r²SCAN+U predicts that ZnMn4F10 (space group R-3m) has an incompressibility of 119 GPa. r²SCAN+U predicts that FeCs$_4$O$_4$ (space group No. 14) has a Bader partial charge averaged over Cs sites of 0.81 e, a Bader partial charge averaged over Fe sites of 1.74 e and a Bader partial charge averaged over O sites of -1.25 e. r²SCAN+rVV10 shifted to the HSE06 gap predicts that Sn$_5$MnSe$_6$ (space group No. 12) has a principal refractive index at 589 nm (axis inclined 32° to c) of 5.39, a refractive index n at 13° from [100] (λ = 589 nm) of 5.67 and a refractive index along the b axis at 589 nm of 5.57. DFT-r2SCAN predicts that GaMg$_3$ (space group No. 194) has an absolute value of eQV_zz/h at the gallium nucleus of 0.502 MHz and a highest nuclear quadrupole resonance frequency of gallium of 0.251 MHz. DFT-r2SCAN gives Mg$_3$SeS$_2$ (space group No. 71) a C11 of 148 GPa, a C12 of 41.4 GPa, a C13 of 34.7 GPa, a C22 of 140 GPa, a C23 of 41.6 GPa and a C33 of 147 GPa. DFT-r2SCAN gives PtRhCr (space group No. 107) an electronic density of states at the Fermi level N(E$_F$) of 0.61 per eV per atom. DFT-r2SCAN predicts that V4W4Mo5 (space group C2/m) has a Fermi-level density of states g(E$_F$) in the presence of SOC of 0.48 per eV per atom. r²SCAN+rVV10 gives C$_6$H$_4$Ag$_2$N$_8$ (space group No. 33) an energy separation between the two highest valence bands of 0.00 eV. DFT-r2SCAN predicts that Pt$_3$La$_4$ (space group No. 167) has an imaginary dielectric function ε$_2$ (interband only) at 3 eV of 7.8 and an imaginary dielectric function ε$_2$ (interband only) at 5 eV of 7.5. r²SCAN+rVV10 gives CdTlLiSe$_3$ (space group No. 8) an energy above hull (E$_{hull}$) of 5 meV per atom, a cohesion energy of 2.95 eV atom⁻¹, a mass density of 5.69 g/cm³ and a heat of formation with spin-orbit effects included of -0.712 eV atom⁻¹. DFT-r2SCAN predicts that Mn3Rh13 (space group Amm2) has a largest on-site spin moment (sphere-integrated) of 3.73 μB. DFT-r2SCAN gives PtRa$_2$H$_6$ (space group No. 64) a principal component of the electric field gradient at the radium site of 5.01 ×10²¹ V/m² and an EFG asymmetry (Ra) of 0.05.